Relaxed structures from a DFT study of the aqueous equilibrium [Au(C2H7NO)(H2O)3]³⁺ + C2H7NO ⇌ [Au(C2H7NO)2(H2O)]³⁺ + 2 H2O; ligand, in any protonation state: ethanolamine

They can include metastable forms and fragments. Learned potentials proposed many of the starting structures.

A dissolved species (1 Au, 4 C, 18 H, 2 N and 4 O atoms, charge +3, singlet), relaxed in B3LYP-D4 in a continuum of water:
29
pbc="F F F"
Au -0.445 0.433 0.822
N -1.534 0.816 -0.866
C -1.539 -0.244 -1.93
C -2.585 -1.317 -1.726
O -2.25 -2.166 -0.615
H -1.2 1.697 -1.277
H -2.495 1.014 -0.548
H -1.769 0.278 -2.871
H -0.525 -0.66 -2.008
H -2.623 -1.921 -2.644
H -3.576 -0.86 -1.563
N 1.105 1.623 0.208
C 2.314 0.938 -0.363
C 3.325 0.507 0.677
O 2.825 -0.589 1.46
H 0.746 2.292 -0.484
H 1.365 2.196 1.027
H 1.974 0.1 -0.986
H 2.798 1.679 -1.017
H 3.582 1.353 1.336
H 4.232 0.189 0.143
O -1.905 -0.833 1.488
O 0.63 0.052 2.518
H 1.565 -0.29 2.229
H -2.71 -0.356 1.77
H -2.872 -2.911 -0.577
H 0.203 -0.648 3.049
H -2.16 -1.463 0.702
H 3.526 -0.913 2.049

A dissolved species (1 Au, 4 C, 16 H, 2 N and 3 O atoms, charge +3, singlet), relaxed in B3LYP-D4 in a continuum of water:
26
pbc="F F F"
Au -0.17 0.631 -0.063
N -0.562 -0.757 1.378
C -0.49 -2.209 1.005
C -1.754 -2.75 0.361
O -2.012 -2.253 -0.961
H -1.495 -0.524 1.751
H 0.099 -0.579 2.146
H -0.336 -2.747 1.954
H 0.398 -2.362 0.377
H -2.636 -2.486 0.962
H -1.671 -3.846 0.328
N 1.674 1.099 0.666
C 2.094 2.422 0.102
C 1.741 2.451 -1.361
O 0.307 2.114 -1.413
H 1.682 1.124 1.695
H 2.313 0.344 0.373
H 3.177 2.538 0.252
H 1.558 3.202 0.658
H 2.293 1.701 -1.944
H 1.859 3.452 -1.795
O -1.942 0.25 -0.995
H -1.355 -2.603 -1.588
H 0.003 1.944 -2.329
H -2.072 -0.784 -1.049
H -2.703 0.627 -0.512

A dissolved species (1 Au, 4 C, 18 H, 2 N and 4 O atoms, charge +3, singlet), relaxed in B3LYP-D4 in a continuum of water:
29
pbc="F F F"
Au -0.212 -0.24 0.451
N -1.406 0.559 -1.003
C -1.751 -0.293 -2.182
C -2.221 -1.683 -1.803
O -3.224 -1.588 -0.777
H -0.978 1.436 -1.33
H -2.266 0.841 -0.51
H -2.536 0.259 -2.721
H -0.862 -0.368 -2.822
H -1.379 -2.297 -1.44
H -2.638 -2.163 -2.7
N 1.477 0.475 -0.448
C 2.128 1.7 0.126
C 3.085 1.417 1.262
O 2.375 1.018 2.446
H 2.14 -0.316 -0.463
H 1.244 0.653 -1.434
H 2.706 2.143 -0.7
H 1.34 2.409 0.414
H 3.64 2.345 1.467
H 3.805 0.632 0.973
O -1.867 -1.077 1.325
O 0.974 -1.007 1.93
H 0.436 -1.353 2.668
H -2.312 -0.456 1.934
H -3.726 -2.418 -0.733
H 1.571 -0.238 2.293
H -2.542 -1.333 0.588
H 2.997 0.942 3.189

A dissolved species (1 Au, 4 C, 16 H, 2 N and 3 O atoms, charge +3, singlet), relaxed in B3LYP-D4 in a continuum of water:
26
pbc="F F F"
Au -0.198 0.635 -0.026
N -0.607 -0.743 1.422
C -0.52 -2.198 1.064
C -1.768 -2.75 0.4
O -2.014 -2.244 -0.92
H -1.549 -0.511 1.776
H 0.037 -0.554 2.202
H -0.38 -2.727 2.02
H 0.381 -2.35 0.454
H -2.661 -2.502 0.992
H -1.67 -3.845 0.359
N 1.652 1.082 0.703
C 2.086 2.398 0.137
C 1.738 2.425 -1.327
O 0.3 2.102 -1.382
H 1.659 1.109 1.732
H 2.283 0.319 0.412
H 3.17 2.503 0.289
H 1.557 3.186 0.688
H 2.283 1.667 -1.906
H 1.866 3.423 -1.765
O -2.036 0.26 -0.824
H -1.339 -2.571 -1.539
H -0.003 1.939 -2.298
H -2.157 0.714 -1.68
H -2.11 -0.769 -0.984

A dissolved species with 12 outer waters (1 Au, 4 C, 42 H, 2 N and 16 O atoms, charge +3, singlet), relaxed in B3LYP-D4 in a continuum of water:
65
pbc="F F F"
Au 0.834 0.624 0.469
N 0.086 1.217 -1.339
C 0.334 0.37 -2.539
C -0.617 -0.799 -2.688
O -0.373 -1.787 -1.68
H 0.474 2.17 -1.5
H -0.938 1.368 -1.183
H 0.199 1.03 -3.411
H 1.382 0.039 -2.53
H -0.456 -1.241 -3.684
H -1.663 -0.454 -2.625
N 2.412 1.904 0.278
C 3.579 1.32 -0.442
C 4.343 0.284 0.373
O 3.557 -0.823 0.804
H 2.062 2.755 -0.221
H 2.677 2.196 1.228
H 3.214 0.904 -1.391
H 4.261 2.153 -0.676
H 4.746 0.752 1.284
H 5.194 -0.058 -0.239
O -0.613 -0.792 0.632
O 1.61 0.116 2.289
H 2.389 -0.45 2.026
H -1.572 -0.435 0.836
H -1.058 -2.513 -1.717
H 0.963 -0.385 2.94
H -0.617 -1.256 -0.282
H 3.179 -1.329 0.038
O 1.061 3.855 -1.149
H 0.249 4.146 -0.666
H 1.292 4.549 -1.809
O 2.382 -2.267 -1.186
H 2.506 -3.22 -1.063
H 1.419 -2.151 -1.341
O -2.418 0.265 3.871
H -2.391 1.208 4.106
H -3.022 -0.133 4.519
O -2.56 1.938 -0.633
H -3.288 2.031 -1.265
H -2.852 1.267 0.028
O -2.951 -0.067 1.187
H -3.442 -0.904 0.965
H -2.918 0.028 2.169
O -0.826 -5.183 0.401
H -0.709 -4.503 1.107
H 0.072 -5.402 0.108
O -0.797 -3.112 2.261
H -1.74 -3.144 2.486
H -0.719 -2.35 1.649
O -4.066 -2.356 0.318
H -3.425 -2.837 -0.258
H -4.35 -3.007 0.978
O 0.066 -1.019 3.933
H -0.785 -0.519 3.958
H -0.178 -1.884 3.537
O -1.221 4.169 0.318
H -1.783 3.424 -0.001
H -1.782 4.956 0.256
O -2.218 -3.651 -1.332
H -2.597 -4.17 -2.058
H -1.72 -4.297 -0.76
O 1.722 5.79 -2.993
H 1.826 5.449 -3.896
H 2.571 6.218 -2.797

A dissolved species with 12 outer waters (1 Au, 4 C, 40 H, 2 N and 15 O atoms, charge +3, singlet), relaxed in B3LYP-D4 in a continuum of water:
62
pbc="F F F"
Au -0.643 0.845 0.395
N -0.628 -0.506 1.922
C -0.199 -1.901 1.614
C -1.346 -2.813 1.213
O -1.987 -2.431 -0.004
H -1.593 -0.479 2.322
H 0.015 -0.098 2.642
H 0.257 -2.299 2.535
H 0.582 -1.871 0.843
H -2.12 -2.814 1.995
H -0.951 -3.837 1.122
N 1.119 1.661 0.965
C 1.112 3.085 0.543
C 0.672 3.134 -0.9
O -0.551 2.339 -1.02
H 1.271 1.536 1.989
H 1.844 1.094 0.444
H 2.125 3.498 0.663
H 0.422 3.638 1.194
H 1.429 2.694 -1.565
H 0.44 4.159 -1.221
O -2.437 0.066 -0.219
H -1.384 -2.599 -0.777
H -0.584 1.937 -2.007
H -2.661 0.262 -1.192
H -2.356 -0.956 -0.149
O 2.806 0.052 -0.515
H 2.241 -0.242 -1.267
H 2.994 -0.756 0.009
O 1.25 0.703 3.583
H 1.021 1.064 4.471
H 1.996 0.064 3.705
O -0.519 -2.718 -2.232
H -1.272 -2.591 -2.873
H -0.162 -3.601 -2.412
O -2.98 0.369 -2.733
H -2.159 0.788 -3.096
H -3.719 0.949 -2.974
O -0.535 1.322 -3.278
H 0.135 0.592 -3.172
H -0.228 1.923 -4.009
O -3.377 -0.26 2.659
H -3.618 0.054 1.771
H -3.603 0.475 3.25
O 1.193 -0.653 -2.696
H 0.616 -1.444 -2.532
H 1.775 -0.909 -3.428
O 0.231 3.025 -5.216
H 1.187 3.027 -5.386
H -0.17 2.832 -6.079
O -2.612 -2.157 -3.83
H -3.374 -2.736 -3.673
H -2.875 -1.279 -3.467
O 0.606 1.71 6.069
H 0.671 2.677 6.129
H -0.304 1.512 6.342
O 3.228 -1.167 3.723
H 3.318 -1.529 2.812
H 4.107 -0.828 3.949
O 3.36 -2.162 1.12
H 2.711 -2.877 1.012
H 4.215 -2.572 0.916
